Task: estimate the hybrid DFT (HSE06) result for Te substituting for Sb (site 1 of 3) in Ga4AlSb5 (I-4m2) (1 in 15).
Answer: calculated widest gap near the Fermi level 0.783 eV and calculated gap between filled and empty levels 0.000 eV
As measured, Al0.2Ga0.8Sb (alloy, F-43m) has a band gap of 0.94 eV (300 K, cast ingot, p-type 8.6e17 to 2.8e18 cm-3, optical).

Task: estimate the rVV10 result for an Y atom occupying a W lattice site (Y(W)) in 2H-WTe₂ (site fraction 1/8).
Answer: calculated gap between filled and empty levels 0.000 eV

Task: estimate the hybrid DFT (HSE06) result for an Au atom occupying a Pt lattice site (Au(Pt)) (next to 5 Ag and 3 Pt) in orthorhombic Sr₂Pt₅Ag₅ (Pmmm, No. 47) (site fraction 1/10).
Answer: density of states within about 0.4 eV of the Fermi level 0.265 states/eV per atom

Task: estimate the DFT (r2SCAN) result for Ge substituting for Ga in InGaS3 (P61) (1 in 6).
Answer: substitution energy 2.35 eV

Q: What does hybrid DFT (HSE06) give for the (110) surface of RbAlO2 (I-42d) (11.9 Å film)?
A: The calculated band gap is 4.36 eV.

Task: estimate the GW (G0W0 from r2SCAN) result for a 2D form of trigonal Sc₂S₃ (P3̄m1, No. 164) (3 ML).
Answer: calculated band gap 3.35 eV
Measurements on bulk Sc2S3 (Fddd) find a band gap of 2.8 eV.

Task: estimate the MS0 result for a neutral missing Hf atom (v(Hf)) (site 2 of 3) in rhombohedral Hf₃Zr₂CN₄ (R3m, No. 160) (relative to the pure elements, supercell of 30 atoms) (remark: doubtful: it includes the strain energy of another functional's geometry).
Answer: formation energy 4.63 eV

Task: estimate the rVV10 result for a 2D form of monoclinic Hf₂Zr₂SnS₁₀ (C2/m, No. 12) (layer number N = 1).
Answer: hole mass (harmonic mean over directions) 0.381 m_e

Q: What does MS-B86bl give for an Al atom occupying a Mg lattice site (Al(Mg)) in cubic MgTaRuIr (F4̄3m, No. 216) (site fraction 1/8)?
A: The calculated gap between filled and empty levels is 0.000 eV.

Q: What does optB88-vdW give for monoclinic Ca₃Pt₄Si₂ (C2/m, No. 12) (remark: doubtful: it includes the strain energy of another functional's geometry)?
A: The formation energy is -0.97 eV per atom.

Q: What does r2SCAN+rVV10 give for a Se atom occupying an O lattice site (Se(O)) (site 3 of 5) in B-type Sc₂O₃ (C2/m, No. 12) (site fraction 1/27)?
A: The substitution energy is 5.77 eV.

Q: What does DFT-LDA give for trigonal RuAgCu₂ (P3m1, No. 156)?
A: The density of states within about 0.2 eV of the Fermi level is 0.831 states/eV per atom, the mean Fermi velocity is 4.053 10⁵ m/s and the largest spin moment on one atom is 0.000 μB.